Computed values

* [FeCl3(H2O)3]⁻(aq), octahedral coordination, spin multiplicity 5: ωB97M-V/SMD//B3LYP-D4 with 12 explicit outer waters Σq_IAO(outer H2O) -0.09 e
* [Ge(HO2)3(OH)3]²⁻(aq), octahedral, singlet, ligand bound by 3 O, protonated at O ×3; ligand, in any protonation state: peroxide: ωB97M-V/SMD//B3LYP-D4 with 12 explicit outer waters Σq_IAO(outer H2O) -0.59 e
* [AuBr(H2O)3]²⁺(aq), square planar, S = 0: ωB97M-V/SMD//B3LYP-D4 with 12 explicit outer waters Σq_IAO(outer H2O) 0.82 e
* aqueous [ScF(H2O)5]²⁺, octahedral, singlet: ωB97M-V/SMD//B3LYP-D4 with 12 explicit outer waters Σq_IAO(outer H2O) 0.75 e